First-principles data

r2SCAN molecular dynamics gives a recoil event initiated on the sulfur sublattice of molybdenum disulphide (2H, 3-fold Mo-coordinated PKA, 150 atoms, T = 0 K, r2SCAN+rVV10 lattice constants, PKA direction [-0.11 -0.89 1 -0.55] at 104° to a bond, impact parameter 1.1 Å on the S atom 4.7 Å ahead) (remark: not checked against measurements; from the kinematics of one head-on collision with a free atom) a minimum H ion energy to give the threshold recoil (for any lasting damage) of 116 eV, a minimum He ion energy to give the threshold recoil (for any lasting damage) of 34.7 eV, a minimum B ion energy to give the threshold recoil (for any lasting damage) of 18.2 eV, a minimum F ion energy to give the threshold recoil (for any lasting damage) of 14.7 eV, a minimum Ar ion energy to give the threshold recoil (for any lasting damage) of 13.9 eV and a minimum As ion energy to give the threshold recoil (for any lasting damage) of 16.3 eV.
r2SCAN molecular dynamics predicts that a recoil event initiated on the aluminum sublattice of aluminum antimonide (F-43m) (primary knock-on atom with 4 bonds to Sb, initial velocity along [-1 1 0.2], 43° from head-on with a bonded neighbor, aimed 0.6 Å wide of the Al atom 4.3 Å ahead, 144-atom system at 0 K) (remark: not checked against measurements; from the kinematics of one head-on collision with a free atom) has a minimum H ion energy to give the threshold recoil (for any lasting damage) of 68.6 eV, a minimum He ion energy to give the threshold recoil (for any lasting damage) of 21.2 eV, a minimum B ion energy to give the threshold recoil (for any lasting damage) of 11.7 eV, a minimum F ion energy to give the threshold recoil (for any lasting damage) of 9.82 eV, a minimum Ar ion energy to give the threshold recoil (for any lasting damage) of 9.89 eV and a minimum As ion energy to give the threshold recoil (for any lasting damage) of 12.2 eV.